First-principles data

Formula  Space group  System  Functional  Remark  Result
AlN  -  B–O defect pair (B_Al–O_N), lowest formation energy configuration for each q  HSE06  not checked against measurements  E_f(strained) − E_f(unstrained) for q = +1 at E_F = E_VBM, hydrostatic ΔV/V_0 = -1.5% -145 meV; E_f(strained) − E_f(unstrained) for q = +1 at E_F = E_VBM, hydrostatic ΔV/V_0 = +1.5% 139 meV; E_form(ε_biax = -2%) − E_form(ε_biax = 0), (001) plane, q = +1, E_F = E_V -391 meV; E_form(ε_biax = +2%) − E_form(ε_biax = 0), (001) plane, q = +1, E_F = E_V 336 meV; change in defect formation energy at -1% strain under uniaxial stress along [100] for charge state +1, most favorable orientation, Fermi level at the VBM -145 meV; change in defect formation energy at +1% strain under uniaxial stress along [100] for charge state +1, most favorable orientation, Fermi level at the VBM 27 meV
atomic iodine overlayer on the tungsten (110) surface  -  in-plane cell area 1.14 nm²  rev-vdW-DF2  -  average formation energy per adsorbed species at 0.9 per square nanometre, relative to I2 in the gas phase -2.52 eV; average formation energy per adsorbed species at 1.8 per square nanometre, relative to I2 in the gas phase -2.53 eV; average formation energy per adsorbed species at 2.6 per square nanometre, relative to I2 in the gas phase -2.52 eV; average formation energy per adsorbed species at 3.5 per square nanometre, relative to I2 in the gas phase -2.55 eV; average formation energy per adsorbed species at 4.4 per square nanometre, relative to I2 in the gas phase -2.47 eV; average formation energy per adsorbed species at 5.3 per square nanometre, relative to I2 in the gas phase -2.40 eV
Si(111):H (1 H per top Si)  -  etch step (*Si)GeHCl2 + H2O(g) → *SiH + GeHCl2(OH)(g) (H2O breaking the last Ge-Si back bond), simulation cell of 1.15 nm²  HSE06-D3(BJ)//r²SCAN+rVV10 with a ωB97M-V cluster correction  r2SCAN+rVV10 missed its lab check on barriers  E_act (adsorbed reactants → TS) 2.21 eV; transition state energy E_TS referenced to the free reactants 1.98 eV; reverse barrier from the adsorbed products 1.91 eV
RhAl growth by thermal ALD ([RhCl(CO)₂]2 → AlCl₃ → H₂) on RhAl(110) with mixed Al/Rh termination  -  doses: 10 Pa for 2 s then 100 Pa for 10 s then 100 Pa for 10 s, with 5 s purges  a mean-field microkinetic model on rev-vdW-DF2 (worse than guessing on published processes)  this model missed its lab check; growth from the precursor alone may be false; the model has no sink for the precursor's carbon, so any that stays limits growth; no growth of RhAl; that may be false, as this functional puts deposition too far uphill; not yet steady  net Al atom uptake per ALD cycle at 100 °C 0.00 atoms/nm²; net Rh atom uptake per ALD cycle at 100 °C 0.059 atoms/nm²
CH₂CCHCH* -> CH₂CCHC* + H* on PtSi(011) with Si termination, in the b < a < c setting  -  -  rev-vdW-DF2  -  length of the breaking C-H bond in the transition state 1.74 Å; magnitude of the imaginary vibrational wavenumber at the saddle point, slab kept rigid 740 cm-1; total net Bader charge of the adsorbed species in the TS geometry -1.30 e; ΔE_ZPE‡ for the forward reaction -0.16 eV
gaseous AlCl2(hfac)  -  name: dichloro(hexafluoroacetylacetonato)aluminium  binary-encounter-Bethe (BEB) theory on Hartree-Fock orbitals with an ωB97M-V threshold  not checked against measurements  peak electron-impact total ionization cross section (TICS) 21.8 Å²; electron impact energy at maximum σ_ion 98 eV
transition state of the gas-phase protolysis Ru(EtCp)(dmpd) + HI → Ru(EtCp)I + Hdmpd  -  singlet path, step 1 of 2; Hdmpd: 2,4-dimethyl-1,3-pentadiene, dmpd: 2,4-dimethylpentadienyl  ωB97X-D3(BJ)  -  r(H–C) for the bond made in the reaction 1.59 Å; MBO(H–C) for the bond formed during the reaction 0.25
B-Ta2O5  C2/c  Mn on Ta's site  HSE06  less sure for a partly filled d or f shell; the host's gap is unsure; this method missed its lab check  trap level E_t − E_v (+/0) 0.86 eV; trap depth E_c − E_t (+/0) 3.90 eV; trap level E_t − E_v (0/-) 1.19 eV; trap depth E_c − E_t (0/-) 3.57 eV; trap level E_t − E_v (-/2-) 2.39 eV; trap depth E_c − E_t (-/2-) 2.37 eV
a-GaF₃  -  reaction Ga* + 3 F* + 3 Sn(acac)2(g) → Ga vacancy + Ga(acac)3(g) + 3 SnF(acac)(g) at a top Ga atom (originally bonded to 5 F), surface area of 1.39 nm² per cell  RPBE//r²SCAN+rVV10  r2SCAN+rVV10 missed its lab check on which materials etch; one site of one small amorphous model  ΔE_overall per atom removed -0.18 eV
interstitial hydrogen in amorphous indium gallium oxide (In:Ga = 2:1)  -  site mean  HSE06 (relaxed in HSE06)  a learned potential made the glass; not checked against measurements  lowest barrier for a single proton hop to another O in the +1 charge state 0.74 eV
defect-free O site near the all-amorphous interface of Al₂O₃ on InGa₃Zn₂O₈  -  1.2 Å into the amorphous Al2O3 from interface 2, total charge +1, reaction: O-H → H on another O, sought towards the channel's middle  r2SCAN  one path at one site in one model; the products have a lower arrangement; only H's modes are counted; not checked against measurements  ΔZPE of the forward barrier for H -0.134 eV; ΔE_ZPE‡ (forward, D) -0.094 eV; ZPE(transition state) − ZPE(final state) for hydrogen -0.125 eV; zero-point energy correction to the reverse barrier for deuterium -0.089 eV; reaction-energy shift from zero-point motion for ¹H -0.008 eV; ΔZPE of reaction for D -0.006 eV
a-Si₃N₄ with 4.3 NH₂/nm² and 4.3 NH/nm²  -  reaction [C8H17O3P]H* + MoCl5 → [C8H17O3P]MoCl4* + HCl at a full inhibitor layer of octylphosphonic acid (bound by OctPO3H2 + NH2* → PC8H18O3* + NH3; 4.3 per nm²), A = 1.16 nm² per cell  r²SCAN+rVV10  not checked against measurements; from a constrained structure, not a true saddle; its edge-sharing tetrahedra may be unusually reactive; one patch of a glass that a learned potential made; the products lie above the transition state; the slab has a lower form  ΔE_TS (vs. separated reactants) 1.71 eV